Calculations on the (11-20) surface of IrRbTe2 (R-3m, #166) (6.2-Å-thick slab) with PBEsol yield an electron work function of 3.29 eV. With HSE06, we obtain for the (11-20) surface of Co2RuMo3Si3 (P3m1, #156) (5.9-Å-thick slab) an electron work function of 4.37 eV. With MGGAC, we obtain for the (11-20) surface of PtAgBi6 (R-3) (10.5 Å film) an electron work function of 4.25 eV. With PBEsol, we obtain for the (001) surface of Pd8NbTi2 (C2/m, #12) (12.0-Å-thick slab) an electron work function of 4.13 eV. Calculations on the (11-20) surface of Cu2NiCo (P-6m2, #187) (3.7-Å-thick slab) with r2SCAN yield an electron work function of 4.42 eV. Calculations on the (10-10) surface of Cu2AgSrSb2 (P-3m1, #164) (7.6-Å-thick slab) with HISS yield an electron work function of 5.01 eV. With r2SCAN, we obtain for the (100) surface of Pt2HfScSr (I-4m2, #119) (6.8-Å-thick slab) an electron work function of 3.48 eV. Calculations on a slab cut parallel to the (100) plane of SnAg2 (~7 Å thick) with HSE06 yield an electron work function of 4.23 eV. Calculations on a two-dimensional (2D) nanosheet of CrSeBr (Pmmn, #59) (number of layers: 2) with LDA yield an electron work function of 5.58 eV. With SG4, we obtain for the (100) surface of Ru2LaGeP (I4mm, #107) (8.3-Å-thick slab) an electron work function of 3.94 eV. Calculations on a neutral W antisite on the Mo site in a sheet of Mo2WO8 (33-atom host supercell) with HSE06 (remark: doubtful) yield an electron work function of 5.77 eV. Calculations on the (110) surface of Zn4Pt5Sc (P4/mmm, #123) (4.1-Å-thick slab) with HSE06 (remark: doubtful) yield an electron work function of 4.47 eV. Calculations on the (101) surface of Ga4Cr2Sc (I4/mmm, #139) (11.8-Å-thick slab) with SOGGA (remark: doubtful) yield an electron work function of 4.63 eV. With HISS, we obtain for a two-dimensional (2D) nanosheet of ReMo3WS10 (Cm, #8) (number of layers: 2) an electron work function of 4.46 eV. With r2SCAN, we obtain for the (100) surface of PdRhLaSbAs (P4/nmm, #129) (4.5-Å-thick slab) an electron work function of 3.85 eV. With HSE06, we obtain for the (10-10) surface of Al2Ir (P-62m, #189) (18.4-Å-thick slab) an electron work function of 4.80 eV. Calculations on the (110) surface of Al5RhRu4 (P4/m, #83) (9.4-Å-thick slab) with r2SCAN yield an electron work function of 4.17 eV. With r2SCAN, we obtain for the (101) surface of BiU2N2 (I4/mmm, #139) (11.0-Å-thick slab) (remark: doubtful: the smearing may have much effect on the result) an electron work function of 2.74 eV. With SOGGA, we obtain for a slab cut parallel to the (100) plane of AlCu8 (around 8 Å thick, {110} surface in the parent cubic setting, substitutional Ag on the outermost Cu sites) (remark: doubtful) an electron work function of 4.25 eV. Calculations on a slab cut parallel to the (001) plane of Y5GeTe4 (t ≈ 9 Å, outermost Y atoms replaced with Sc) with HSE06 yield an electron work function of 3.32 eV. With BLYP+SOC, we obtain for the (110) surface of Fe2CoPd3 (P4/mmm) (3.7 Å film) an electron work function of 4.44 eV. Calculations on the (110) surface of RuTa5 (P4/mmm, #123) (11.3-Å-thick slab) with MS-PBEl yield an electron work function of 4.49 eV. With r2SCAN, we obtain for the (100) surface of ordered LaSe0.8S0.2 (I4/mmm, #139) (6.3-Å-thick slab) an electron work function of 2.29 eV. Calculations on the (001) surface of AuAsTe (C2/m, #12) (11.8-Å-thick slab) with optB86b-vdW yield an electron work function of 4.83 eV.